First-principles data

Compound & Case & Functional & Remark & Stable charge across the gap of orthorhombic Hf0.5Zr0.5O2 [e] \\
\hline
an O vacancy with added 2 F near the interface of orthorhombic Hf0.5Zr0.5O2(100) on amorphous SiO2 & 0.7 Å into the orthorhombic Hf0.5Zr0.5O2 from interface 1 & DFT-r2SCAN & one site in one model; shallow levels aren't counted & 0.00 \\